Calculated properties

CdAl4O7 (#15), point defect Hg_Al (site 2 of 2), 6.25% Hg doping by HSE06@PBE → computed widest gap near the Fermi level 3.005 eV, computed gap between filled and empty levels 1.273 eV, net spin moment of the cell 1 μB, largest spin moment on one atom 0.184 μB
ZrSi5C6 (#146), point defect Zr_Si^{0} (site 3 of 3), 24-site supercell by HSE06@PBE → computed widest gap near the Fermi level 1.972 eV, computed gap between filled and empty levels 1.972 eV